Simulation summary

scalar-relativistic r2SCAN run on an isolated pair of neutral Kr and Pd atoms, lowest electronic state found, positive if the Pd end is positive finished: dipole moment at R = 0.3 Å = -2.54 D, dipole moment at R = 0.35 Å = 4.48 D, dipole moment at R = 0.4 Å = -1.37 D, dipole moment at R = 0.45 Å = 0.66 D, dipole moment at R = 0.5 Å = 0.58 D, dipole moment at R = 0.6 Å = 0.49 D
ωB97M-V without VV10//ωB97X-D3(BJ) run on gaseous InBr3(C2H4), name: tribromo(ethylene)indium finished: permanent dipole moment (PDM) = 3.78 D
ωB97M-V without VV10//ωB97X-D3(BJ) run on gaseous ZnMe(iPr), name: isopropyl(methyl)zinc finished: permanent dipole moment (PDM) = 0.17 D
ωB97X-D3(BJ) run on gaseous Si(NH2)3(cyclo[CHCHCHCHCH]) finished: electric dipole magnitude = 1.30 D